Computed values

r2SCAN+rVV10 on r2SCAN geometries gives cleavage along the (111) plane of BeSe (beryllium selenide) [F-43m, No. 216] (cleaved along a stepped path, lateral cell parameters 7.31 Å, 7.31 Å and 60°) (remark: not checked against measurements; may depend on the slab's thickness) a relaxed work of separation (both faces together, for the lowest structure found in r2SCAN) of 1.875 J/m². RPBE gives Ti in fcc Al at the Σ = 11 symmetric tilt boundary, GB plane (332), rotation axis [1-10] (Γ = 1/1.12 atoms/nm²) (remark: only its sign in r2SCAN was checked against measurements; may depend on the cell's size) a Rice-Wang change in the work of separation per solute atom (negative if embrittling) (solute left where the cleavage finds it) of 0.50 eV. r2SCAN predicts that In diffusing by the vacancy mechanism in VN (vanadium nitride) [P-6m2, No. 187] (from substitutional In on the N sublattice plus an N vacancy, the most stable pair having In on an V site) (remark: not checked against measurements; a structure wasn't relaxed in its final electronic state; the host rearranges differently round the pair and the lone vacancy) has a solute-vacancy binding energy (positive if they attract) of 1.24 eV. r2SCAN ΔSCF on r2SCAN+rVV10 geometries gives a surface Ga atom (bonded to 2 As, and to 2 O of the adsorbate; 0.3 Å below the adsorbate-free surface's top heavy atom) beside intact adsorbed RuO4 on bare GaAs(110) (coverage 0.74 per nm²) (remark: its lab check passed, but had no case like this; partly dissociated, with a bond stretched by over 18%; a bond of the surface opens) a core-level Ga 2p3/2 binding-energy shift (relative to the substrate's own line) of -0.03 eV, an initial-state part of the Ga 2p3/2 shift (relative to the substrate's own line) of -0.57 eV and a final-state (screening) part of the Ga 2p3/2 shift (relative to the substrate's own line) of 0.54 eV. r2SCAN+rVV10 gives an unsaturated bond on a Si atom bonded to three other Si atoms, close to the interface of HfO2 on Si(001) (0.6 Å into the Si from interface 1, the upper (001) face of Si against HfO2, total charge 0, reaction: Si• + HCl → Si-Cl + H) (remark: one path at one site in one model; the bonds that change differ from those named; not checked against measurements) a reaction energy from separated reactants to separated products of 1.17 eV. HSE06 on r2SCAN geometries predicts that a Ga atom (bonded to 4 O at 1.82 to 1.90 Å) (the lower in coupling of 2 such) in amorphous ternary oxide containing gallium and zinc in a mole ratio of 2 to 1 (quenched structure 4, no defects) (remark: such values missed their lab check; a learned potential made the glass) has a quadrupole coupling C_Q of ⁷¹Ga of -17.6 MHz. binary-encounter-Bethe (BEB) theory on G0W0 levels//ωB97X-D3(BJ) predicts that gaseous Cu(acac)(NH3) (name: (acetylacetonato)(ammine)copper) (remark: not checked against measurements) has a total electron-impact ionization cross section at 8 eV of 0.116 Å², a total electron-impact ionization cross section at 10 eV of 0.843 Å², a total electron-impact ionization cross section at 12 eV of 1.86 Å², a total electron-impact ionization cross section at 15 eV of 4.06 Å², a total electron-impact ionization cross section at 20 eV of 8.79 Å² and a total electron-impact ionization cross section at 30 eV of 15.9 Å². PBEsol gives Cl transport along the (10-11)/[1-210] symmetric tilt grain boundary in hexagonal close-packed Ru (remark: the same calculation in r2SCAN missed its lab check) a migration barrier of the pair of substitutional Cl and a vacancy on Ru sites (along [1-210]) of 2.51 eV, a migration barrier of the pair of substitutional Cl and a vacancy on Ru sites (along [10-1-2]) of 3.20 eV, a migration barrier of the Cl interstitial or interstitialcy (along [1-210]) of 0.97 eV and a migration barrier of the Cl interstitial or interstitialcy (along [10-1-2]) of 2.98 eV. r2SCAN gives vanadium diffusing by the vacancy mechanism in HfB2 (hafnium diboride) [P6/mmm, No. 191] (Hf-substitutional, in a pair with V_Hf, rich limits at Δμi = 0 or zero vacancy formation energy, whichever is reached first, without other compounds) (remark: this method missed its lab check; may not be converged with the cell's size; diffusion in real samples may be far faster) an activation energy of diffusion with equilibrium vacancies (Hf-rich) of 10.36 eV and an activation energy of diffusion with equilibrium vacancies (B-rich) of 7.15 eV. HSE06 predicts that Ni(Si) in zinc-blende SiGe (an ordered alloy, charge -2, spin 1, about C3v symmetry, nucleus: Si with 4 Ge at 2.40 to 2.41 Å, 3.87 Å from the atom with the most spin, mean of 6 alike) has a net spin on the atom (in its Voronoi cell) of 0.028 electrons, a net s spin on the atom (in its PAW sphere) of 0.003 electrons, a net p spin on the atom (in its PAW sphere) of 0.006 electrons and a net d spin on the atom (in its PAW sphere) of 0.002 electrons. r2SCAN+rVV10 gives 4H-SiC(0001) with one H on each top Si atom, after adsorbing 12.2 H per nm² (periodic surface cell, 0.98 nm² in area) (remark: a rebuilt layer, which a real surface needn't reach; on the hexagonally stacked one of this polytype's two terraces) a number of broken back bonds in the cell of 12. r2SCAN gives Li interstitial at the 30° Shockley partial dislocation in Si (silicon) [Fd-3m, No. 227] (Burgers vector 1/6⟨112⟩, line along ⟨110⟩, glide plane (111), core structure: glide set, with its core atoms paired along the line, one defect per 15.4 Å of line) a distance from Li to its nearest atom (in the bulk, charge +1) of 2.44 Å and a Löwdin charge of Li (in the bulk, charge +1) of 0.75 e. ωB97M-V//ωB97X-D3(BJ) predicts that the gas-phase ion-pair formation e⁻ + HfF2(NMe2) → HfF2⁻ + NMe2⁺ (rearranged) + e⁻ (remark: not checked against measurements) has a thermochemical threshold energy at 0 K of 8.76 eV. HSE06 gives S on O's site in HfZrO4 [Pc] (on the O site with 2 Hf + 1 Zr neighbours at a mean 2.11 Å, net spin 1 μB at charge +1 and 0 μB at charge 0) (remark: one charge is never the lowest (negative U); the host also self-traps holes; such energies were too low in their lab check) a vertical emission energy if radiative (hole capture at charge 0) of 0.61 eV and a vertical photoionization energy (hole release from charge +1) of 2.53 eV. DD-PBE0 on HSE06 geometries predicts that vanadium substituting for Ti in anatase (titanium dioxide) (charge 0, spin 1/2, about Cs symmetry, nucleus: V with 6 O at 1.77 to 2.08 Å, part of the defect and with the most spin) (remark: transition-metal guests' couplings missed their lab check; the orbital term is left out, and may be large) has an isotropic ⁵¹V hyperfine coupling a of -128 MHz and an axial ⁵¹V hyperfine coupling b (A∥ = a + 2b) of -109 MHz. B3LYP-D4/C-PCM with no outer waters gives aqueous [Pt(C2H4NO2)2] (square planar, singlet, ligand bound by 2 amine N and 2 carboxyl O; ligand, in any protonation state: glycinate) a N-H bond length of the most positive H of 1.025 Å, a zero-point energy of 376.1 kJ/mol and a coordination number of Pt of 4.